Formula  Symmetry  Functional  Remark  Result
CeScS3  Pnma  DFT (r2SCAN)  -  average electron effective mass 18.00 m_e
C7H10Cl3NO4  P31  hybrid DFT (HSE06)  -  calculated minimum vertical gap between the valence and conduction bands 5.81 eV; calculated electronic band gap Eg with SOC included 5.79 eV
BaLaCu2As2  P-3m1  DFT (r2SCAN)  -  n(Cu 3d) per atom summed over filled states 9.7; band center ε_3d − EF of occupied Cu states -3.50 eV; n(As 4s) per atom summed over filled states 1.6; band center ε_4s − EF of occupied As states -11.31 eV; n(As 4p) per atom summed over filled states 4.3; band center ε_4p − EF of occupied As states -3.28 eV
LuAgTe2  P-3m1  r2SCAN+rVV10  -  average electron effective mass 0.51 m_e
ScZrV2O6  P1  r2SCAN+U shifted to the HSE06 gap  -  n (λ = 589 nm, E at 3° to c) 1.19; refractive index n for 589 nm light polarised nearly perpendicular to (010) 2.19; index of refraction at 589 nm along a principal axis tilted 6° from a 3.59
SrLaCuSe3  Cmcm  hybrid DFT (HSE06)  -  calculated minimum vertical gap between the valence and conduction bands 2.29 eV; calculated electronic band gap Eg with SOC included 1.94 eV
Zr3Rh4  R-3  DFT (r2SCAN)  -  wavelength at the reflectance minimum 430 nm; reflectance at the dip 49 %
ThHTeBr  R3m  r2SCAN+rVV10 shifted to the HSE06 gap  -  real part of the refractive index at 589 nm with the electric field perpendicular to c 2.94; refractive index along the c axis at 589 nm 2.70
Ca4Ga2Ge5  P2/m  DFT (r2SCAN)  -  L* value 75; CIELAB red-green coordinate a* -5; CIELAB b* (+ yellow, − blue) -2; metric chroma C*ab 5
Pb2Fe(CN)6  P-3  r2SCAN+rVV10  -  C11 69.4 GPa; C12 27.0 GPa; C13 21.5 GPa; C33 20.5 GPa; C44 27.9 GPa; C14 12.1 GPa
Ca2La3Ni2  C2/m  DFT (r2SCAN)  -  real part of the relative permittivity at 633 nm -5.6; ε2 at 633 nm 15
C18H4F10N2O  P1  r2SCAN+rVV10  -  average electron effective mass 4.10 m_e
CuGe3As4  Pmn21  DFT (r2SCAN)  -  n(Cu 3d) per atom summed over filled states 9.7; band center ε_3d − EF of occupied Cu states -3.30 eV; n(Ge 4s) per atom summed over filled states 1.4; band center ε_4s − EF of occupied Ge states -9.83 eV; n(Ge 4p) per atom summed over filled states 2.4; n(As 4s) per atom summed over filled states 1.6
Dy3NiGaSe7  P63  DFT (r2SCAN)  4f levels left out; 4f moments left out  pressure coefficient of the band gap dE_g/dP -27.2 meV/GPa; calculated derivative of the band gap with respect to ln V 1.57 eV; calculated aV (lowest direct gap) 1.13 eV; logarithmic volume derivative of the magnetic moment 0.15; B 57.7 GPa
Mn2Fe5Al  I4/mmm  DFT (r2SCAN)  -  L* value 84; CIELAB red-green coordinate a* -1; CIELAB b* (+ yellow, − blue) 7; metric chroma C*ab 7
CeNi5Si2  Immm  DFT (r2SCAN)  -  resistivity × MFP, worst axis 21.6 ×10⁻¹⁶ Ω m²
Ba4InI2Br  P2/m  r2SCAN+rVV10  -  absorption cross section per unit volume of a small sphere in water from 400 to 700 nm 25 μm²/μm³; absorption cross section per unit volume of a small sphere in water from 700 to 1350 nm 16 μm²/μm³
Sc2Hf3NbN6  C2/m  DFT (r2SCAN)  -  calculated bandgap 0.00 eV
Sr2YCo2GaO7  Ima2  r2SCAN+U  -  average electron effective mass 0.73 m_e
Sc4CuAg  F-43m  DFT (r2SCAN)  -  calculated bandgap 0.00 eV
ScMg4Zr  Pmmm  DFT (r2SCAN)  -  electric field gradient Vzz at Sc -3.43 ×10²¹ V/m²; quadrupole asymmetry parameter for scandium 0.21; Sc NQCC (absolute value) 18.2 MHz; highest Sc NQR frequency 3.89 MHz; electric field gradient Vzz at Zr -5.62 ×10²¹ V/m²; quadrupole asymmetry parameter for zirconium 0.18
Mn17Fe12  I-43m  DFT (r2SCAN)  -  average Bader charge of Mn 0.24 e; average Bader charge of Fe -0.35 e
CePuAl4  F-43m  DFT (r2SCAN)  -  total magnetic moment per atom 1.16 μ_B/atom
BaCaSn6  P-6m2  DFT (r2SCAN)  -  mean atoms-in-molecules (AIM) basin volume for Ba 27.0 Å3; mean atoms-in-molecules (AIM) basin volume for Ca 16.7 Å3; mean atoms-in-molecules (AIM) basin volume for Sn 32.7 Å3